Computed values

* an extra W atom in amorphous WSi2, relaxed from the largest voids, mean over sites: DFT (r2SCAN) (remark: not checked against measurements; a learned potential made the glass; the glass settled further at some sites) solution energy (against bulk W) 0.19 eV
* MoSi2 (molybdenum disilicide) [#139], Zn_Mo center, chemical-potential range limited by precipitation of the pure elements or by vacancies forming spontaneously, without other compounds as competing phases: PBEsol on r2SCAN geometries (remark: not checked against measurements; may not be converged with the cell's size) solution energy (Mo-rich, Zn from bulk Zn) 3.85 eV, solution energy (Si-rich, Zn from bulk Zn) 2.05 eV
* Cu (copper) [#225], C_i center, C at the most stable site, with 6 Cu neighbors, diamond reference: RPBE on rescaled r2SCAN geometries (remark: the same calculation in r2SCAN missed its lab check on heats of solution) solution energy (without zero-point energy) 2.54 eV
* amorphous TiO2, one Ne atom, at one cell's lowest site, centred 2.39 Å from the nearest atom of the undisturbed glass, closest contact Ne to O 2.51 Å: PBE0-D3(BJ) on r2SCAN+rVV10 geometries (remark: not checked against measurements; a learned potential made the glass) solution energy (from the free gas, negative if bound) 0.30 eV